Computed values

formula & case & functional & remark & ¹⁷⁷Hf A-tensor eigenvalue of smallest magnitude [MHz] & principal component of A(¹⁷⁷Hf) with the second-largest magnitude [MHz] & largest-magnitude principal value of the ¹⁷⁷Hf hyperfine tensor [MHz] \\
\hline
monoclinic HfO$_2$ & In$_{\mathrm{Hf}}$-H$_{\mathrm{i}}$ pair, charge -1, spin 1/2, about C1 symmetry, nucleus: Hf with 7 O at 2.04 to 2.26 Å, 5.65 Å from the atom with the most spin & hybrid DFT (HSE06) & hardly checked against measurements for such a metal; this charge is never the stable one; the orbital term is left out, and may be large; the isotropic part lacks core polarization & 15.7 & 16.7 & 17.1 \\